r2SCAN+rVV10 run on clean Cu(100), surface Cu atom (bonded to H and 8 Cu, and to Si of the adsorbate; 0.1 Å above the adsorbate-free surface's top heavy atom; one of 3 alike) beside reacted trisilylamine (split into H8NSi3 (on Cu) and H (on Cu)), 0.99 nm⁻² coverage (remark: other products may be lower) finished: r(Cu-H) = 1.70 Å, minimum bond distance r_min(Cu–Cu) = 2.47 Å, max. Cu-Cu bond distance = 2.61 Å, r(Cu_surf–Si_ads) = 2.44 Å